Calculated properties

When Te_C at the ISF on the (111) plane in carbon in Fd-3m (charge 0) is calculated with PBEsol on rescaled r²SCAN geometries (VASP) (remark: not checked against measurements; a lower structure may be missing), the segregation energy (on the site nearest the fault plane, negative if bound) is -1.001 eV.